{"formula": "orthorhombic SrScO(BO3)", "sg": "Pnma", "xc": "DFT (r2SCAN)", "electron density of states mass [m_e]": 3.3, "effective density of conduction states at 300 K [per cm³]": 1.5e+20, "distance to the next conduction band [eV]": 0.00, "hole mass [m_e]": 2.4, "hole density of states mass [m_e]": 2.8, "effective density of valence states at 300 K [per cm³]": 1.2e+20}
{"formula": "triclinic C22H19CuN3O5S", "sg": "P1", "xc": "r²SCAN+rVV10", "electron density of states mass [m_e]": 14, "effective density of conduction states at 300 K [per cm³]": 1.3e+21, "distance to the next conduction band of its spin [eV]": 0.32, "distance to the conduction bottom of the other spin [eV]": 0.31, "hole density of states mass [m_e]": 12, "effective density of valence states at 300 K [per cm³]": 1.1e+21}
{"formula": "Ba2Ag2AsP", "sg": "P-6m2", "xc": "r²SCAN+rVV10", "electron density of states mass [m_e]": 1.5, "effective density of conduction states at 300 K [per cm³]": 4.6e+19, "distance to the next conduction band [eV]": 0.01, "hole mass [m_e]": 0.21, "hole density of states mass [m_e]": 0.41, "effective density of valence states at 300 K [per cm³]": 6.6e+18}
{"formula": "CsHfS3", "sg": "C2/c", "xc": "r²SCAN+rVV10", "electron density of states mass [m_e]": 3.0, "effective density of conduction states at 300 K [per cm³]": 1.3e+20, "distance to the next conduction band [eV]": 0.02, "hole mass [m_e]": 9.6, "hole density of states mass [m_e]": 8.7, "effective density of valence states at 300 K [per cm³]": 6.4e+20}